Simulation summary

Task: estimate the rev-vdW-DF2 result for ordered W₀.₂₅Mo₀.₇₅O₃ (space group Pm, no. 6) ((001) biaxial strain, ε = +1.2%).
Answer: calculated band-gap energy 1.62 eV

Task: estimate the PBE+D3(BJ) result for VPtSe4 (space group C2/m).
Answer: lattice parameter a 12.38 Å, lattice parameter b 3.555 Å, c lattice constant 6.299 Å, density ρ 7.791 g/cm³, mean NN distance 2.509 Å and lattice angle β of the conventional cell 120.2 deg

Q: What does PBE+U give for cobalt chromium vanadium oxide (CoCrV₂O₈) (space group C2/m, no. 12)?
A: The magnetization M is 0.08 Bohr magnetons per atom.

Q: What does PBEsol give for lanthanum iridium germanide (LaIrGe) (space group I4₁md, no. 109) (ε = +1.6% along [001], all other strain components zero)?
A: The electronic density of states near the Fermi level (within about 0.2 eV) is 0.550 states/eV per atom, the ΔE vs. the undeformed cell is 3.559 meV per atom and the σ (uniaxial, tension positive) is 3.006 GPa.

Q: What does WC give for Ti₃HfCN₃ (space group Amm2, no. 38) (ε_biax = +2.25% in the (100) plane, all other strains zero)?
A: The electronic density of states near the Fermi level (within about 0.2 eV) is 0.391 states/eV per atom.

Q: What does LDA give for Ag3Pt3Si2 (space group Pmmm) (on the lattice of Pd3Pt3Si2)?
A: The electronic density of states near the Fermi level (within about 0.2 eV) is 0.437 states/eV per atom.

Task: estimate the LDA result for Y-123 (YBa₂Cu₃O₇) (ε_biax = -4.5% in the (010) plane, all other strains zero).
Answer: electronic density of states near the Fermi level (within about 0.4 eV) 0.315 states/eV per atom

Task: estimate the PBEsol result for L1₁-ordered PtCu ((0001) biaxial strain, ε = +1%) (remark: doubtful).
Answer: electronic density of states near the Fermi level (within about 0.2 eV) 0.443 states/eV per atom